Calculated properties

Formula & Space group & Case & Functional & Remark & Result \\
\hline
Tl2CaGeS4 & I-42m & - & PET-MAD-S 1.6 (machine-learned potential) & - & lowest zone-centre optic mode frequency (negative when imaginary) 25.58 cm-1 \\
ordered Ba3Sn0.5Ge0.5O & #225 & - & DFT-LDA & doubtful: the cell and its end members may not have kept one structure & energy relative to the composition-weighted average of Ba3SnO and Ba3GeO in their Pm-3m forms 2.588 meV per atom \\
GeHfN2O & Cm & - & r2SCAN meta-GGA & - & V/N 17.5 A^3/atom \\
MgInGaO4 & #160 & (0001) in-plane biaxial strain of -3% & MGGAC & - & calculated energy band gap 3.24 eV \\